First-principles data

CsRb3K2As2 (space group P3m1), +1% uniaxial strain along [0001]
functional: SevenNet-0 (machine-learned potential)
volume: 43.7 Å³/atom

YNa<sub>2</sub>SbO<sub>4</sub> (space group P2/m, monoclinic)
functional: r²SCANh
volume: 13.9 Å³/atom

Ti3SnO8 (space group Immm)
functional: HSE06
volume: 10.8 Å³/atom

Al<sub>2</sub>BAs<sub>3</sub> (space group P3m1, trigonal), ε<sub>biax</sub> = +1% in the (0001) plane
functional: r2SCAN
volume: 20.2 Å³/atom

InCu<sub>4</sub>Ag (space group F-43m, cubic)
functional: r2SCAN
volume: 14.1 Å³/atom

AlMgSc (space group Imma, orthorhombic)
functional: HISS
volume: 20.3 Å³/atom

Ti<sub>3</sub>Ge (space group I4/mmm, tetragonal)
functional: BEEF-vdW
volume: 16.2 Å³/atom

CdZn<sub>2</sub>BeTe<sub>4</sub> (space group P-42m, tetragonal)
functional: PET-OMat-S (machine-learned potential)
volume: 29.3 Å³/atom